formula  space group  case  method  remark  result
C_O with added F near the a-HfO2/a-In2O3 interface  -  6.4 Å into the a-In2O3 from interface 1  HISS  one site in one model; one charge is only metastable; includes a wider rearrangement of the stack; an unsure charge correction; its depth differs with its charge; the same calculation in HSE06 missed its lab check  transition level above valence band of amorphous In2O3 (+5/+3) 4.81 eV
interstitial O near the interface of SiO2 on Si0.75Ge0.25(001) strained to Si  -  1.7 Å into the Si0.75Ge0.25 from interface 1, bonded to 3 Si at charge +2, bonded to 2 Si at charge 0  HSE  one site in one model; shallow levels aren't counted  stable charge across the gap of Si0.75Ge0.25 0.00 e
a-InGaZnO (In:Ga:Zn = 3:2:1)  -  Ga atom (bonded to 5 O at 1.85 to 2.08 Å), undefected host, quenched structure no. 4  r²SCAN  such values missed their lab check; a learned potential made the glass  quadrupole coupling C_Q of ⁷¹Ga -27.2 MHz; field-gradient asymmetry η 0.76
Ag substituting for Al at the Σ5 (310)[001] symmetric tilt grain boundary in θ-CuAl2  -  boundary loaded with 1.1 solute atoms per nm²  PBEsol + Landauer transport  the same calculation in r2SCAN missed its lab check on pure metals' clean boundaries; may include another fault beside the boundary; may not be converged  specific resistance added to the clean boundary's 0.069 fΩ m²; specific resistance 0.516 fΩ m²; mean electron reflection probability 33.0 %; Landauer conductance per area 0.6404 ×10¹⁵ S/m²
fluorinated (-111) surface of monoclinic HfO2 with 18.3 F atoms per nm²  -  F atom (in F3S, which has no bond to the surface; bonded to S; one of 3 alike) of reacted SF4 (split into F3S (with no bond to the surface) and F (on Hf)), θ = 0.76 nm⁻²  HSE06 ΔSCF on r2SCAN+rVV10 geometries  not checked against measurements; the surface is metastable, as it has a lower form; other products may be lower  core-level F 1s binding-energy shift (relative to F bonded to S in gaseous SF4, a mean over 4 such atoms) 2.11 eV
rutile-type TiO2(110) slab with 5.2 HBr per nm² adsorbed on its originally bare surface  -  removal of one surface atom as TiBr4(g), simulation cell with a 1.15 nm² cross-section parallel to the surface  RPBE//r2SCAN+rVV10  not checked against measurements; a rebuilt layer, which a real surface needn't reach; an upper bound; sensitive to the slab's thickness  removal energy (at the easiest site found, with any ligands taken from the surface) -0.82 eV
β-Si3N4(0001) with 6.0 surface NH2 and 6.0 surface NH species per square nanometre  -  reaction N-H* + VOCl3 → N-VOCl2* + HCl (first ligand exchange), cell cross-section 1.50 nm² parallel to the surface  HSE06-D3(BJ)//r2SCAN+rVV10  r2SCAN+rVV10 missed its lab check on barriers  activation barrier (from the adsorbed state) 0.48 eV; transition-state energy (relative to the separated reactants) -0.69 eV; reverse barrier (from the adsorbed products) 0.40 eV; overall barrier (largest rise from any state to a later one, desorption included) 0.58 eV
magnesium oxide (MgO)  Fm-3m, no. 225  B-Sc pair (B(Mg)–Sc(Mg)), charge -1, Cs symmetry, atom: the defect's B, with 1 O, 2 Mg and 1 Sc as neighbours  r²SCAN  -  single-atom (Einstein) wavenumber (stiffest axis, with all other atoms held) 828 cm-1; single-atom (Einstein) wavenumber (middle axis, with all other atoms held) 547 cm-1; single-atom (Einstein) wavenumber (softest axis, with all other atoms held) 473 cm-1